Computed values

Q: What does HISS give for an O vacancy in the near-interface region of crystalline monoclinic HfO2(001) on amorphous SiO2 (2-coordinated site (all Si) in amorphous SiO2, 6.2 Å away from interface 1) (remark: one site in one model; one charge is only metastable; includes a wider rearrangement of the stack; not converged with the cell's size; the same calculation in HSE06 missed its lab check)?
A: The height of the +2/+1 charge-state transition level above the valence band maximum of monoclinic HfO2 is 6.97 eV.